{"formula": "wurtzite BeO", "sg": "P63mc", "case": "interstitial Cu", "xc": "r2SCAN with HSE06 band edges", "remark": "a lower state may be missing; the carriers may be the host's own", "no-phonon line energy for hole trapping by the defect in charge state -1 [eV]": 7.36, "d_FC (hole capture, initial charge state -1) [eV]": 1.84, "mean phonon energy E_ph for capture of a hole by the -1 charge state [meV]": 87, "HR factor S, lower limit (h⁺ capture, charge state -1)": 21.2, "classical barrier height E_b for nonradiative h⁺ capture at q = -1 [eV]": 4.14, "luminescence band width at 300 K for capture of a hole by the defect with charge -1 [eV]": 0.98}
{"formula": "zinc blende Ge0.5Si0.5", "sg": "F-43m", "case": "Ag substitutional on Ge", "xc": "r2SCAN with HSE06 band edges", "no-phonon line energy for hole trapping by the defect in charge state -1 [eV]": 0.59}
{"formula": "aluminum arsenide (AlAs)", "case": "Li substitutional on Al", "xc": "DD-RSH-CAM", "E_ZPL (electron capture, initial charge -1) [eV]": 1.43, "Franck–Condon shift for electron capture at charge -1 [eV]": 0.31, "average phonon energy for electron capture in charge state -1 [meV]": 37, "lower limit of the Huang-Rhys parameter for electron capture at q = -1": 8.5, "classical ΔE_b for nonradiative electron capture at charge -1 [eV]": 1.00, "PL band maximum ħω_max for radiative capture of a CBM electron in charge state -1 [eV]": 1.12}
{"formula": "2H-MoS2", "sg": "P63/mmc", "case": "B substitutional on Mo", "xc": "HSE06 hybrid DFT", "remark": "not checked against measurements", "E_ZPL (electron capture, initial charge 0) [eV]": 1.15, "Franck–Condon shift for electron capture at charge 0 [eV]": 0.06, "PL band maximum ħω_max for radiative capture of a CBM electron in charge state 0 [eV]": 1.09, "emission FWHM at 300 K for electron capture in charge state 0 [eV]": 0.13}
{"formula": "zircon-type HfSiO4", "case": "Zr substitutional on Hf", "xc": "DD-RSH-CAM", "no-phonon line energy for hole trapping by the defect in charge state -1 [eV]": 7.47, "d_FC (hole capture, initial charge state -1) [eV]": 1.00, "mean phonon energy E_ph for capture of a hole by the -1 charge state [meV]": 94, "HR factor S, lower limit (h⁺ capture, charge state -1)": 10.5, "classical barrier height E_b for nonradiative h⁺ capture at q = -1 [eV]": 10.55, "free-to-bound emission peak (radiative hole capture, initial q = -1) [eV]": 6.48}
{"formula": "fluorite CaF2", "case": "Hf substitutional on Ca", "xc": "DD-RSH-CAM", "no-phonon line energy for hole trapping by the defect in charge state +1 [eV]": 9.80, "d_FC (hole capture, initial charge state +1) [eV]": 1.67, "mean phonon energy E_ph for capture of a hole by the +1 charge state [meV]": 57, "HR factor S, lower limit (h⁺ capture, charge state +1)": 29.4, "classical barrier height E_b for nonradiative h⁺ capture at q = +1 [eV]": 9.87, "free-to-bound emission peak (radiative hole capture, initial q = +1) [eV]": 8.12}
{"formula": "magnesium oxide (MgO)", "case": "Co substitutional on Mg", "xc": "HSE06 hybrid DFT", "remark": "this method missed its lab check on levels", "no-phonon line energy for hole trapping by the defect in charge state -1 [eV]": 5.10, "d_FC (hole capture, initial charge state -1) [eV]": 1.25, "mean phonon energy E_ph for capture of a hole by the -1 charge state [meV]": 75, "HR factor S, lower limit (h⁺ capture, charge state -1)": 16.7, "classical barrier height E_b for nonradiative h⁺ capture at q = -1 [eV]": 2.95, "free-to-bound emission peak (radiative hole capture, initial q = -1) [eV]": 3.85}
{"formula": "2H-WSe2", "sg": "P63/mmc", "case": "Al interstitial", "xc": "r2SCAN+rVV10 with HSE06 band edges", "remark": "a lower state may be missing", "E_ZPL (electron capture, initial charge +2) [eV]": 1.14, "Franck–Condon shift for electron capture at charge +2 [eV]": 0.02, "emission FWHM at 300 K for electron capture in charge state +2 [eV]": 0.08}
{"formula": "Cu2O", "sg": "Pn-3m", "case": "Al on Cu's site", "xc": "HSE06 hybrid DFT", "no-phonon line energy for hole trapping by the defect in charge state 0 [eV]": 1.17, "d_FC (hole capture, initial charge state 0) [eV]": 0.15, "mean phonon energy E_ph for capture of a hole by the 0 charge state [meV]": 55, "classical barrier height E_b for nonradiative h⁺ capture at q = 0 [eV]": 1.67, "free-to-bound emission peak (radiative hole capture, initial q = 0) [eV]": 1.02, "luminescence band width at 300 K for capture of a hole by the defect with charge 0 [eV]": 0.24}
{"formula": "Ge", "case": "substitutional Pd", "xc": "r2SCAN with HSE06 band edges", "remark": "an unsure finite-size correction; this method missed its lab check on levels", "no-phonon line energy for hole trapping by the defect in charge state -1 [eV]": 0.46, "d_FC (hole capture, initial charge state -1) [eV]": 0.11, "mean phonon energy E_ph for capture of a hole by the -1 charge state [meV]": 23, "HR factor S, lower limit (h⁺ capture, charge state -1)": 4.7, "classical barrier height E_b for nonradiative h⁺ capture at q = -1 [eV]": 0.29, "luminescence band width at 300 K for capture of a hole by the defect with charge -1 [eV]": 0.18}
{"formula": "tetragonal ordered Ge0.25Si0.75", "sg": "P-4m2", "case": "Pd substitutional on Si, ordered alloy, 4-fold Si-coordinated 1c site, mean host bond length 2.36 Å", "xc": "r2SCAN with HSE06 band edges", "remark": "this method missed its lab check on levels", "E_ZPL (electron capture, initial charge +1) [eV]": 0.62}
{"formula": "3C-SiC", "case": "Pd substitutional on C", "xc": "HSE06 hybrid DFT", "no-phonon line energy for hole trapping by the defect in charge state +1 [eV]": 1.67, "d_FC (hole capture, initial charge state +1) [eV]": 0.48, "mean phonon energy E_ph for capture of a hole by the +1 charge state [meV]": 60, "classical barrier height E_b for nonradiative h⁺ capture at q = +1 [eV]": 0.74, "free-to-bound emission peak (radiative hole capture, initial q = +1) [eV]": 1.19, "luminescence band width at 300 K for capture of a hole by the defect with charge +1 [eV]": 0.44}
{"formula": "wurtzite CdS", "case": "Cr substitutional on Cd", "xc": "HSE06 hybrid DFT", "remark": "this method missed its lab check on levels", "E_ZPL (electron capture, initial charge +1) [eV]": 1.40, "Franck–Condon shift for electron capture at charge +1 [eV]": 0.50, "average phonon energy for electron capture in charge state +1 [meV]": 35, "lower limit of the Huang-Rhys parameter for electron capture at q = +1": 14.0, "classical ΔE_b for nonradiative electron capture at charge +1 [eV]": 0.41, "PL band maximum ħω_max for radiative capture of a CBM electron in charge state +1 [eV]": 0.91}
{"formula": "zinc blende BN", "case": "P interstitial", "xc": "r2SCAN with HSE06 band edges", "remark": "a lower state may be missing; an unsure finite-size correction; the guest may have taken a host atom's site", "E_ZPL (electron capture, initial charge +3) [eV]": 3.47, "Franck–Condon shift for electron capture at charge +3 [eV]": 2.20, "average phonon energy for electron capture in charge state +3 [meV]": 33, "lower limit of the Huang-Rhys parameter for electron capture at q = +3": 67.1, "classical ΔE_b for nonradiative electron capture at charge +3 [eV]": 0.18, "emission FWHM at 300 K for electron capture in charge state +3 [eV]": 0.84}
{"formula": "ceria (CeO2)", "sg": "Fm-3m", "case": "W on Ce's site", "xc": "r2SCAN with HSE06 band edges + a polaron self-interaction correction", "no-phonon line energy for hole trapping by the defect in charge state +1 [eV]": 3.15, "d_FC (hole capture, initial charge state +1) [eV]": 0.49, "mean phonon energy E_ph for capture of a hole by the +1 charge state [meV]": 63, "HR factor S, lower limit (h⁺ capture, charge state +1)": 7.7, "classical barrier height E_b for nonradiative h⁺ capture at q = +1 [eV]": 3.59, "luminescence band width at 300 K for capture of a hole by the defect with charge +1 [eV]": 0.45}
{"formula": "ferroelectric LiTaO3", "case": "Zr substitutional on Li", "xc": "r2SCAN with HSE06 band edges + a polaron self-interaction correction", "remark": "a charge may not be stable", "no-phonon line energy for hole trapping by the defect in charge state +2 [eV]": 4.74, "d_FC (hole capture, initial charge state +2) [eV]": 1.02, "mean phonon energy E_ph for capture of a hole by the +2 charge state [meV]": 69, "HR factor S, lower limit (h⁺ capture, charge state +2)": 14.8, "classical barrier height E_b for nonradiative h⁺ capture at q = +2 [eV]": 3.37, "luminescence band width at 300 K for capture of a hole by the defect with charge +2 [eV]": 0.67}